- the second transition state in the aqueous cleavage of the Mo-N bond of MoO2(OH)-NHMoO2OH (a cluster model of the oxidised surface of a nitride of Mo) by H2O2 (keeping its O-O bond), 3 further explicit waters, etchant at 1 mol/L, a path on which the metal first binds the new group; at this point: H transfer: B3LYP-D4/C-PCM Mo-N distance (bond to the leaving group) 2.412 Å, magnitude of the imaginary frequency 407 cm-1
- gas-phase protolysis Mo(CH2CHCH2)Cp(CO)2 + (CH3)2NNH2 → Mo(CH3N(CH3)NH)Cp(CO)2 + CH3CHCH2: ωB97X-D3(BJ) Mo-N distance (new bond in the first product) 2.10 Å, Mo-N Mayer bond order (new bond in the first product) 1.28, Hirshfeld charge on the Mo in the first product 0.38 e, H-C distance (new bond in the second product) 1.10 Å, H-C Mayer bond order (new bond in the second product) 0.96
- intermediate in the aqueous cleavage of the Mo-N bond of MoO2(OH)-NHMoO2OH (a cluster model of the oxidised surface of a nitride of Mo) by HF, 3 further explicit waters, etchant at 1 mol/L, a path on which the metal first binds the new group; at this point: with the bond whole and a new group other than water on the metal: B3LYP-D4/C-PCM Mo-N distance (bond to the leaving group) 2.182 Å, Mo-F distance (new bond) 1.902 Å, angle between the new bond and the bond to the leaving group 154 degrees